First-principles data

| compound | symmetry | system | theory | result |
|---|---|---|---|---|
| Cu3La2Pt | #69 | - | r2SCAN meta-GGA | ρ × λ (worst axis) 16.1 ×10⁻¹⁶ Ω m² |
| Rh2Be7 | Cmcm | - | r2SCAN meta-GGA | minimum Be–Be interatomic distance 2.07 Å; shortest Rh–Be distance 2.40 Å |
| CsF4I | #140 | - | r2SCAN meta-GGA | average electron effective mass 1.10 m₀ |
| CaEu3O12V4 | #6 | 151Eu Mössbauer effect | r2SCAN meta-GGA | ⟨δ⟩ relative to EuF3 -6.7 mm/s |
| Au2GaTi | #225 | - | r2SCAN meta-GGA | mean atomic volume 16.6 Å³/atom |
| Br8Na6V | #225 | - | r2SCAN+U+rVV10 | avg. Bader vol. (Na) 9.4 Å^3; avg. Bader vol. (V) 12.7 Å^3; avg. Bader vol. (Br) 40.5 Å^3 |
| AcBiLaN | #129 | - | r2SCAN+rVV10 | EFG tensor eigenvalue Vzz for Bi 6.53 ×10²¹ V/m²; η of the EFG at Bi 0.00; unsigned quadrupole coupling constant (QCC) of Bi 66.6 MHz; max. NQR freq. (Bi) 11.1 MHz; EFG tensor eigenvalue Vzz for N -1.19 ×10²¹ V/m²; η of the EFG at N 0.00 |
| BaIn2Mg4 | #166 | - | r2SCAN meta-GGA | unscreened Drude ħω_p 3.60 eV; unscreened plasma energy (minimum over polarisation directions) 2.79 eV; lowest plasmon excitation energy 10.12 eV; −ε′/ε″ (633 nm) 0.11; fraction of incident sunlight absorbed by an opaque specimen 40 %; VLT (10 nm film) 19 % |
| RbBS2 | R-3c | - | r2SCAN+rVV10 | energy separation between the two highest valence bands 0.08 eV |
| InZr8 | #139 | - | r2SCAN meta-GGA | stiffness matrix element C11 154 GPa; stiffness matrix element C12 59.4 GPa; stiffness matrix element C13 75.5 GPa; stiffness matrix element C33 118 GPa; stiffness matrix element C44 61.7 GPa; stiffness matrix element C66 26.8 GPa |
| Au2Ga2SrY | #164 | - | r2SCAN meta-GGA | 4d orbital population per Y atom (occupied states) 2.2; EF-referenced center of mass of the occupied Y 4d partial DOS -2.80 eV; 5d orbital population per Au atom (occupied states) 9.6; EF-referenced center of mass of the occupied Au 5d partial DOS -4.89 eV; 4s orbital population per Ga atom (occupied states) 1.4; EF-referenced center of mass of the occupied Ga 4s partial DOS -6.28 eV |
| CsO4PbTa | #11 | - | r2SCAN+rVV10 | conduction-band density-of-states effective mass 1.2 m₀; CB effective density of states at 300 K 3.4e+19 per cm³; ΔE to next CB 0.73 eV; hole effective mass 1.8 m₀; hole density-of-states effective mass 2.3 m₀; effective DOS Nv (T = 300 K) 9e+19 per cm³ |